Compound  Space group  System  Theory  Remark  Result
monoclinic hafnia  -  Ta_Hf–Lu_Hf, charge +1, spin 1/2, about C1 symmetry, nucleus: O with 2 Hf at 2.14 to 2.16 Å and 1 Lu at 2.33 Å, with the most spin  PBEsol on HSE06 geometries  -  isotropic ¹⁷O HFCC -17.5 MHz; anisotropic part b of the ¹⁷O hyperfine interaction (A∥ = a_iso + 2b) -67.7 MHz; electric quadrupole interaction constant eQV_zz/h of O-17 -7.53 MHz; N↑ − N↓ in the atom's Voronoi cell 0.463 electrons
NiAl (nickel monoaluminide)  Pm-3m, #221  solute Sc atoms, rich limits from the elemental reference phases or the onset of spontaneous vacancy formation, neglecting secondary compound phases  RPBE on r²SCAN geometries  the same calculation in r2SCAN missed its lab check; this route is in doubt  activation energy for Ni-vacancy-mediated diffusion at equilibrium under Ni-rich conditions, referenced to the most stable site 6.05 eV; Q (V_Al mechanism, equilibrium, Ni-rich, from the most stable site) 2.36 eV; Q (V_Ni mechanism, equilibrium, Al-rich, from the most stable site) 2.93 eV; activation energy for Al-vacancy-mediated diffusion at equilibrium under Al-rich conditions, referenced to the most stable site 3.40 eV